Q: What does HSE06 give for HgGaI (P3m1, #156)?
A: The calculated band-gap energy (incl. SOC) is 0.00 eV.

Q: What does r2SCAN give for SrBiVO5 (P-1, #2)?
A: The electron effective mass along an axis tilted 24 degrees from [101] is 1.9 m_0, the electron effective mass along an axis tilted 22 degrees from [110] is 4.1 m_0 and the electron effective mass along an axis tilted 14 degrees from [1−1−1] is 9.7 m_0.